DFT results

* h-BN [P6₃/mmc], B antisite on the N site next to a N-site vacancy (B_N–V_N), at the measured lattice, charge 0, spin 1/2, about Cs symmetry, nucleus: B with 2 N at 1.43 to 1.46 Å, 3.56 Å from the atom with the most spin: PBEsol on HSE06 geometries isotropic component of the boron-11 hyperfine interaction -6.71 MHz, ¹¹B anisotropic hyperfine constant b (A∥ = a + 2b) 1.61 MHz, C_Q(¹¹B) 3.31 MHz, net spin within the atom's Voronoi cell 0.026 electrons